Cr3Ge in Pm-3n (-4.5% biaxial strain in the (111) plane) was studied in CHGNet 0.3.0 (machine-learned potential) (remark: without LO-TO splitting), where its highest-frequency Γ mode without LO–TO splitting equals 244 1/cm.

Within HISS+SOC, SrPbSO6 in P312 (remark: without LO-TO splitting) is found to have a highest-frequency Γ mode without LO–TO splitting of 797 1/cm.

Pd2Cu in No. 139 (at the lattice parameters of Au2Cu) was studied in EAM (force field) (remark: without LO-TO splitting), where its highest-frequency Γ mode without LO–TO splitting equals 162 1/cm.

Within PBEsol, HfPt2O6 in P-31m (remark: without LO-TO splitting) is found to have a highest-frequency Γ mode without LO–TO splitting of 741 1/cm.

MoAlB4 in No. 191 was studied in MACE-MPA-0 (machine-learned potential) (remark: without LO-TO splitting), where its highest-frequency Γ mode without LO–TO splitting equals 843 1/cm.

ScAuF6 in R-3 was studied in HSE06 (remark: doubtful: the result may have an error that comes from the set-up or the analysis; without LO-TO splitting), where its highest-frequency Γ mode without LO–TO splitting equals 1139 1/cm.

Within PBEsol, Mg4HgZnTe6 in No. 156 (at the lattice parameters of Cd4HgZnTe6) (remark: without LO-TO splitting) is found to have a highest-frequency Γ mode without LO–TO splitting of 271 1/cm.

Within HSE06, B2 CoGa in No. 221 (remark: without LO-TO splitting) is found to have a highest-frequency Γ mode without LO–TO splitting of 241 1/cm.

Ba3CdO4 in No. 65 (at the lattice parameters of Ba3SrO4) was studied in r2SCAN+D3(BJ) (remark: without LO-TO splitting), where its highest-frequency Γ mode without LO–TO splitting equals 418 1/cm.

Mg2PbSe4 in No. 121 was studied in LDA (remark: without LO-TO splitting), where its highest-frequency Γ mode without LO–TO splitting equals 304 1/cm.

Within HSE06, Y2AsTe in No. 166 (remark: without LO-TO splitting) is found to have a highest-frequency Γ mode without LO–TO splitting of 213 1/cm.

Within BLYP, Heusler MnCo2Si in No. 225 (remark: without LO-TO splitting) is found to have a highest-frequency Γ mode without LO–TO splitting of 268 1/cm.

SnGe2Si5 in No. 25 was studied in HSE06 (remark: without LO-TO splitting), where its highest-frequency Γ mode without LO–TO splitting equals 476 1/cm.

Within MEAM (force field), B20 PdAl ((001) plane strained biaxially by +2%) (remark: without LO-TO splitting) is found to have a highest-frequency Γ mode without LO–TO splitting of 317 1/cm.

BeZn4S4Te in No. 160 (-3.6% [11-20] uniaxial strain) was studied in r2SCAN (remark: without LO-TO splitting), where its highest-frequency Γ mode without LO–TO splitting equals 596 1/cm.

Within PBEsol, SrCa4O5 in No. 12 ((001) plane strained biaxially by +0.8%) (remark: without LO-TO splitting) is found to have a highest-frequency Γ mode without LO–TO splitting of 464 1/cm.